formula & space group & case & theory & remark & result \\
\hline
Co$_3$GeSi$_2$ & Cmmm, orthorhombic & - & DFT-PBEsol & - & lattice constant a 3.986 Å; lattice constant b 12.04 Å; lattice constant c 2.760 Å; density 7.659 g/cm³; mean distance to the nearest neighbour 2.384 Å; shortest distance from Si to its first shell of neighbours 2.365 Å \\
Sn$_3$ZnMn$_2$Sr$_2$ & I4mm, tetragonal & - & DFT-PBEsol & - & volume 25.7 Å³/atom \\
ZnSnS$_2$ & Cm, monoclinic & - & MACE-MPA-0+D3(BJ) (machine-learned potential) & doubtful: it relaxed to a cell whose proportions differ from the given one's by over 8% & energy of formation -0.55 eV/atom \\
Cu$_3$Pt & C2/m, monoclinic & - & DFT (r2SCAN) & - & lattice constant a 8.591 Å; lattice constant b 2.732 Å; lattice constant c 4.407 Å; density 12.69 g/cm³; mean distance to the nearest neighbour 2.557 Å; β of the conventional cell 102.7 ° \\
TaCo$_3$Li$_2$O$_8$ & R$\bar{3}$m, rhombohedral & - & DFT-PBEsol & - & shear modulus (Hill average) 63.69 GPa; Young's modulus (Hill average) 167.2 GPa; elastic constant C11 253.1 GPa; elastic constant C12 112.4 GPa; elastic constant C13 90.91 GPa; elastic constant C33 248.0 GPa \\
gamma-HMnO$_2$ & - & external pressure of 4 GPa & MS2 & - & calculated band gap 1.32 eV \\
cubic ZrBaO$_3$ & - & - & SevenNet-l3i5 (machine-learned potential) & - & lowest optical phonon at the zone centre (negative if imaginary) 82.28 cm⁻¹ \\
ordered W$_{0.5}$Mo$_{0.5}$Se$_{1.75}$Te$_{0.25}$ & P3m1, trigonal & +1% isotropic strain within the (0001) plane & PBE+D3(BJ) & - & hole mass (harmonic mean over directions) 1.132 m_e; energy relative to the unstrained cell 2.600 meV/atom; mean in-plane stress, positive in tension 2.109 GPa \\